Within HSE, a substitutional Li impurity at the Ga site in wurtzite GaN (charge 0, spin 1, about Cs symmetry, nucleus: N with 3 Ga at 1.95 Å and 1 Li at 2.33 Å, with the most spin, mean of 2 alike) is found to have a principal ¹⁴N hyperfine value (smallest in size) of -4.13 MHz, a principal ¹⁴N hyperfine value (middle in size) of -4.53 MHz, a principal ¹⁴N hyperfine value (largest in size) of 48.5 MHz and a core-polarization part of the isotropic ¹⁴N hyperfine coupling of -18.0 MHz.